Simulation summary

Within LAK, a substitutional Zr impurity at the Ti site in dolomite-type BaB2TiO6 (1 in 4) (remark: doubtful: it includes the strain energy of another functional's geometry) is found to have an energy of substitution of -1.1 eV.

Within PBE, SnSi3 (space group Cm) is found to have a volume of 24 A^3/atom.

Within LDA, the (010) surface of WVO4 (space group Cmmm) (6.7 Å film) is found to have a WF of 6.0 eV.

Within WC, a substitutional Te impurity at the Se site (next to 3 Hf) in HfSnSe4 (space group P-3m1, no. 164) (1 in 16) is found to have a theoretical HOMO-LUMO energy gap ΔE_HL of 0.173 eV.

A sheet of Ga6TeSe2S3 was studied in HSE06 (remark: doubtful), where its valence band maximum below the vacuum level equals 6.2 eV.

A neutral vacant Si site (site 8 of 9) in ordered Ge0.1Si0.9 (space group R3m, no. 160) (30-atom cell, Ge-rich) was studied in WC (remark: doubtful: it includes the strain energy of another functional's geometry), where its defect formation enthalpy ΔH_f equals 2.5 eV.

The (0001) surface of Ni2In3 (space group P-3m1) (16.1 Å film) was studied in PBEsol (remark: doubtful: it includes the strain energy of another functional's geometry), where its surface energy per unit area equals 1.4 J/m^2.

A substitutional Cl impurity at the S site (next to 3 W) in TaWS2Se2 (space group P3m1, no. 156) (1 in 8) was studied in LDA, where its density of states within about 0.4 eV of the Fermi energy equals 0.366 states/eV per atom.

Within PET-OMAD-S (machine-learned potential), ordered In0.2Ga0.4Al0.4As0.2Sb0.8 (space group C2, no. 5) is found to have a heat of formation of -0.1 eV atom⁻¹.

Within ADP (force field), ZrNb3 (space group Cmmm) (remark: doubtful: it relaxed to a cell whose proportions differ from the given one's by over 8%) is found to have a volume of 19 A^3/atom.

Within Stillinger-Weber (force field), Cd4ZnHgTe6 (space group Pm, no. 6) is found to have a shear sound speed (polycrystalline) of 1.756 km/s and an elastic Debye temperature θ_D of 182.5 K.

Within LAK, Cd3F2Br3Cl (space group Fmm2) (remark: doubtful: it includes the strain energy of another functional's geometry) is found to have a heat of formation of -1.6 eV atom⁻¹.

In3P2Sb(100) surface (space group I-4m2, no. 119) (4.4 Å film) was studied in r²SCAN+D3(BJ) (remark: doubtful: it includes the strain energy of another functional's geometry), where its surface energy per unit area equals 0.6 J/m^2.

Within PBE, Na6SbPS8 (space group P-4, no. 81) is found to have an isotropic aggregate V_P of 3.839 km/s, a shear sound speed (polycrystalline) of 2.074 km/s and an elastic Debye temperature θ_D of 242.2 K.

Within PBE, ordered Hf0.5Zr0.5O2(100) surface (space group I-4m2, no. 119) (8.0 Å film) is found to have a mean distance to the closest neighbouring atom of 2.002 Å, a height difference between the highest and lowest nuclei in the film of 6.282 Å and a shortest interatomic distance of 1.942 Å.

Within PBE+D3(BJ), a two-dimensional (2D) nanosheet of ZnCl2 (space group R-3m, no. 166) (2 layers) is found to have a CBM depth below vacuum of 3.4 eV.

Within WC, the (11-20) surface of GaBAsSb (space group R3m) (3.8 Å film) is found to have a theoretical electronic band gap of 1.2 eV.

WNbSi4 (space group C2/m) was studied in r2SCAN, where its density of states within about 0.4 eV of the Fermi energy equals 0.252 states/eV per atom.

Within PBEsol, MoAg(010) surface (space group P2_1/m, no. 11) (6.1 Å film) is found to have a WF of 4.6 eV.

A neutral Pt-on-Ti antisite in TiPtSi (space group Pnma, no. 62) (24-atom cell, from the pure elements) was studied in PW91 (remark: doubtful: it includes the strain energy of another functional's geometry), where its defect formation enthalpy ΔH_f equals 1.8 eV.

RuNbO4 (space group F222, no. 22) was studied in r2SCAN (remark: doubtful), where its density of states within about 0.4 eV of the Fermi energy equals 0.308 states/eV per atom and its spin polarization near the Fermi level equals -61.64 %.

Within PBE, Fe3Co4Ni5 (space group Pmmm, no. 47) is found to have a lattice parameter along the a axis of 3.533 Å, a lattice constant b of 3.579 Å and a c-axis length of 10.54 Å.

Within LDA, a neutral vacant Sb site in Ge2SbGaTe5 (space group P3m1, no. 156) (36-atom cell) (remark: doubtful) is found to have a density of states within about 0.4 eV of the Fermi energy of 0.424 states/eV per atom.

A thin film exposing the (0001) face of W2Mo5 (about 13 Å thick ({111} on the underlying cubic axes), with Re for the outermost Mo) was studied in PBE, where its WF equals 4.4 eV.